First-principles data

According to revPBE, bcc Sn (Im-3m) has a calculated band-gap energy of 0.00 eV. In the lab, Sn (α) shows a band gap of 0.0 eV (300 K, direct).